First-principles data

According to PBEsol, MgAgScTe3 in Cm has a mean electronic dielectric constant ε$_∞$ of 7.664 and a n$_{avg}$ (long-wavelength limit, mean over directions) of 2.768.